{"formula": "BL InSb2S4Cl", "xc": "r2SCAN+rVV10", "remark": "this method failed a lab check: normal stiffness", "interfacial normal stiffness [GPa/nm]": 87.8}